DFT results

the gas-phase dissociative ionization e⁻ + GeMe3F → GeMe2F + CH3⁺ + 2 e⁻ was studied in ωB97M-V//ωB97X-D3(BJ) (remark: not checked against measurements), where its 0 K thermochemical limit for the reaction equals 13.20 eV.